tetragonal TiV2Cu (P4mm), with the lattice vectors of TiNb2Cu by AM05 => calculated energy band gap 0.0 eV
orthorhombic TiSnSe4 (Imm2) by hybrid DFT (HSE06) => calculated energy band gap 0.7 eV